When a surface Ru atom (bonded to 9 Ru, and to O of the adsorbate; level with the adsorbate-free surface's top heavy atom; one of 2 alike) beside intact adsorbed MeSO3H on clean (0001) surface of ruthenium (0.99 nm⁻² coverage) is calculated with r²SCAN+rVV10 (remark: at best metastable, as a reacted form is lower), the length of the shortest ruthenium–ruthenium bond is 2.59 angstrom, the d_max(Ru–Ru) is 2.75 angstrom and the d(Ru–O_ads) is 2.31 angstrom.